Computed values

crystal  space group  case  functional  remark  principal ⁹⁵Mo hyperfine value (smallest in size) [MHz]  principal ⁹⁵Mo hyperfine value (middle in size) [MHz]  principal ⁹⁵Mo hyperfine value (largest in size) [MHz]  core-polarization part of the isotropic ⁹⁵Mo hyperfine coupling [MHz]
4H-SiC  P6$_3$mc, #186  Mo at an interstitial site (Mo$_{\mathrm{i}}$), 4H polytype, charge +1, spin 1/2, about C3v symmetry, nucleus: Mo with 6 Si at 2.19 to 2.57 Å and 6 C at 2.19 to 2.31 Å, part of the defect and with the most spin  HSE06  transition-metal guests' couplings missed their lab check; the orbital term is left out, and may be large  21.1  78.7  78.7  10.9